Simulation summary

1. cubic RbCsTe (F-43m, no. 216): PBEsol heat of formation -1.00 eV per atom
2. YNbO4 (F-43m): r2SCAN heat of formation -3.15 eV per atom
3. LaCaNi4In2 (P-6m2): GAM (remark: doubtful: it relaxed to a cell whose proportions differ from the given one's by over 8%) heat of formation -0.12 eV per atom
4. orthorhombic Zn2K2RbCsO4 (Amm2, no. 38): SevenNet-l3i5 (machine-learned potential) heat of formation -1.27 eV per atom
5. 1T-CrTe2 (P-3m1): LDA heat of formation -0.10 eV per atom
6. monoclinic Sn2S3Se (Pm, no. 6): optB88-vdW (remark: doubtful: it includes the strain energy of another functional's geometry) heat of formation -0.47 eV per atom
7. monoclinic WNi3B4 (Cm, no. 8): RPA@r2SCAN heat of formation -0.13 eV per atom
8. trigonal LuBaO6I (P312, no. 149): r2SCAN+D4 heat of formation -2.16 eV per atom